formula; symmetry; case; theory; result; experiment
AlGaIn₂N₄; Cm; (001) in-plane biaxial strain of +2.4%, no out-of-plane cell relaxation; vdW-DF-cx; calculated energy band gap 0.69 eV; -
B1 cadmium telluride; -; using the HgTe cell parameters; r2SCAN; bulk modulus B0 53 GPa; CdTe (6-coordinate, Fm-3m): bulk modulus = 68.7 GPa (high-pressure phase)